At the r2SCAN+rVV10//rev-vdW-DF2 level, the decomposition step of surface-bound cyclic C(CH)CHCHCHCHCH to cyclic C(C)CHCHCHCHCH plus adsorbed H on Mo(110) (remark: the same calculation in rev-vdW-DF2 missed its lab check) shows an activation energy from the adsorbed reactant of 0.61 eV.

At the binary-encounter-Bethe (BEB) theory on Hartree-Fock orbitals with an ωB97M-V threshold level, gaseous ZnEt(NHMe) (name: ethyl(methylamido)zinc) (remark: not checked against measurements) shows a maximum total EI cross section of 14.0 Å² and an electron energy at the peak of the ionisation cross section of 77 eV.

According to CCSD(T)//ωB97X-D3(BJ), the gas-phase dissociation Bi(vinyl) → Bi + C2H3 (remark: not checked against measurements) has a bond dissociation energy at 0 K of 2.03 eV.

At the r2SCAN+rVV10 with HSE06 band edges level, interstitial Ru in wurtzite CdSe (space group P63mc) (in the growth that favours it most, with chemical potentials relative to the elements of 0 eV for Ru) (remark: a lower state may be missing; not checked against measurements) shows a defect formation energy of the +2 charge state for E<sub>F</sub> at the valence band edge of 1.51 eV, a defect formation energy of the +1 charge state for E<sub>F</sub> at the valence band edge of 2.39 eV, a defect formation energy of the 0 charge state for E<sub>F</sub> at the valence band edge of 3.79 eV, a defect formation energy of the -1 charge state for E<sub>F</sub> at the valence band edge of 6.35 eV and an E<sub>form</sub> (E<sub>F</sub> at midgap) of 3.09 eV.

At the r2SCAN level, an In atom (bonded to 6 O; 3.52 Å from the defect) at an O vacancy holding one H (charge +1; as H on metal; the missing O was bonded to 1 In, 1 Ga and 1 Zn; nearest metals In at 1.8 Å, Zn at 2.5 Å, Ga at 2.6 Å, In at 3.2 Å and Zn at 3.4 Å) in amorphous multicomponent oxide with In, Ga and Zn cations in a mole ratio of 1:1:4 (remark: such values missed their lab check, which had only other elements; a learned potential made the glass) shows a ¹¹⁵In quadrupolar coupling constant C_Q of -207 MHz and an asymmetry parameter η of the electric field gradient tensor of 0.66.

According to ωB97M-V/SMD//B3LYP-D4, the aqueous cleavage of the Si-O bond of SiF-O at a corner of the cage Si4O6, whose other corners bear H (a cluster model of SiO2) by water (3 further explicit waters, in pure water, associative path) (remark: this method missed its lab check) has a reactant complex (RC) electronic energy relative to infinitely separated reactants of -24.0 kJ mol⁻¹, an E<sub>el</sub>(TS1, Si-O formation) − E<sub>el</sub>(separated reactants) of -18.7 kJ mol⁻¹, a ΔE<sub>el</sub> (separated reactants → INT1 adduct) of -36.9 kJ mol⁻¹, a second-step (H transfer) transition-state electronic energy relative to the reactants at infinite separation of -22.3 kJ mol⁻¹, an E<sub>elec</sub> rel. to isolated reactants (2nd intermediate, adduct) of -38.2 kJ mol⁻¹ and an electronic energy of transition state 3, where the silicon–oxygen bond breaks and hydrogen is transferred, relative to infinitely separated reactants of -24.4 kJ mol⁻¹.

According to HSE06, C on Al's site in alpha-AlF3 (space group R-3c) has a closest carbon–fluorine distance, charge state +1 of 1.29 Å, a displacement of C from the lattice site in charge state +1 of 0.63 Å, a closest carbon–fluorine distance, charge state 0 of 1.33 Å, a displacement of C from the lattice site in charge state 0 of 0.55 Å, a closest carbon–fluorine distance, charge state -1 of 1.40 Å and a displacement of C from the lattice site in charge state -1 of 1.75 Å.

According to a collision-limit estimate on ωB97M(2)//PBE0-D3(BJ), the gas-phase reaction TiBr(NMe2)3 → TiBr(NMe2)2 + NMe2 (remark: not checked against measurements) has an upper bound on log10(k∞/s⁻¹) at 200 °C of -17.6, an upper bound on log10(k∞/s⁻¹) at 300 °C of -10.9 and an upper bound on log10(k∞/s⁻¹) at 400 °C of -6.3.

According to HSE06, the point defect F<sub>O</sub> in alpha-stannous oxide has a closest fluorine–tin distance, charge state +1 of 2.36 Å and a displacement of F from the lattice site in charge state +1 of 0.01 Å.

According to HSE06, the point defect As<sub>Si</sub> in sinoite (disilicon dinitride oxide) (remark: a charge may not be stable; the carriers may be the host's own; this method missed its lab check) has a lowest value of q among the stable charge states of -4 e.

At the transition-state theory on rev-vdW-DF2//r2SCAN+rVV10 level, the reaction [C3H8N]* + HfCp(NMe2)3 → NMe2* + [C3H8N]Hf(C5H5)(NMe2)2* (HfCp(NMe2)3 = (cyclopentadienyl)tris(dimethylamido)hafnium) at a full inhibitor layer of trimethylamine (bound by NMe3 → C3H8N* + ½ H2; 3.4 per nm²), less one molecule per cell, on bare W(110) (1.48 nm² cell, gas at 10 Pa) (remark: not checked against measurements; with estimated vibrations) shows a log10 of the surface reaction rate constant relative to the adsorbed state, k in s⁻¹, T = 250 °C of -18.1.

At the PBEsol ΔSCF on HSE06 geometries level, an N atom (bonded to 3 Si at 1.63 to 1.80 Å; 3.8 Å from the defect's centre; 4.1 Å into the amorphous Si3N4 from the interface at the Ga face (0001) of GaN) at an N vacancy (charge -1; 5.5 Å into the amorphous Si3N4 from the interface at the Ga face (0001) of GaN) in a stack of polar-oriented GaN with Si<sub>3</sub>N<sub>4</sub> overlayers (remark: atoms' shifts narrowly missed their lab check; one small model of the interface; includes a wider rearrangement of the stack; atoms move off their sites; a bond of the stack has broken; includes this model's interface dipole) shows a ΔE<sub>B</sub>(N 1s) with respect to the mean E<sub>B</sub> inside the GaN without the defect of -1.09 eV, an initial-state contribution to the N 1s core-level shift relative to the mean line position inside defect-free GaN of -2.01 eV and a N 1s final-state shift vs. the average peak position in the interior of the pristine GaN of 0.92 eV.

At the HISS level, the F_O defect in amorphous InGaZnO<sub>4</sub> with a low mass density of 4.75 g cm⁻³ (E<sub>F</sub> = E<sub>C</sub>, relative to ½F<sub>2</sub> and ½O<sub>2</sub>, O site with neighbors Ga (1.84 Å), Ga (2.02 Å), In (2.25 Å) and Zn (2.35 Å) in the pristine host) (remark: a learned potential made the glass; not checked against measurements; one site in one model; includes a lasting rearrangement of the glass) shows an energy of formation for charge state -1 of 0.21 eV.

At the r2SCAN level, Ge migration by the interstitial mechanism in monoclinic ZrO2 (space group P21/c) (path: the lowest for long-range travel within one plane, charge +4) (remark: not checked against measurements) shows an E<sub>mig</sub> of 2.61 eV.

At the scalar-relativistic r2SCAN level, the boron–potassium neutral-atom pair in isolation (lowest-energy state found, μ > 0 for K(δ+) polarity) shows a net electric dipole at a pair distance of 1.3 Å of 6.55 D, a net electric dipole at a pair distance of 1.4 Å of 6.76 D, a net electric dipole at a pair distance of 1.5 Å of 6.83 D, a net electric dipole at a pair distance of 1.6 Å of 6.84 D, a net electric dipole at a pair distance of 1.8 Å of 6.89 D and a net electric dipole at a pair distance of 2 Å of 7.12 D.

At the RPBE//r2SCAN+rVV10 level, the ligand transfer F* + SiCl(CH3)3 → Cl* + SiF(CH3)3, which hands Cl to a top Zn atom (originally bonded to 4 F and 1 O) on fluorinated wurtzite ZnO(10-10), with 11.9 F per nm² (1.34 nm² cell) (remark: not checked against measurements; the surface is metastable, as it has a lower form) shows a reactant adsorption energy before reaction (negative means binding) of 0.49 eV, a reaction energy at infinite separation of both reactants and products of -0.77 eV, an energy of the adsorbed products relative to the separated reactants, before desorption of 0.33 eV and a desorption energy of the product molecule of -1.09 eV.